| Crystal | Symmetry | System | Theory | Surface energy γ [J/m²] |
|---|---|---|---|---|
| rhombohedral Zn<sub>3</sub>RuSc<sub>2</sub> | #166 | (21-31) surface | r²SCAN | 1.57 |
| trigonal Al<sub>4</sub>La<sub>3</sub>Si<sub>6</sub> | #164 | (10-12) surface | r²SCAN | 0.83 |